Calculated properties

crystal, system, functional, remark, dissolution enthalpy under solute-saturated conditions [eV], solute-induced volume change [Å³ per solute atom]
tetragonal diiron boride, isolated As solute atom, r2SCAN, it replaces B, 1.85, 10.7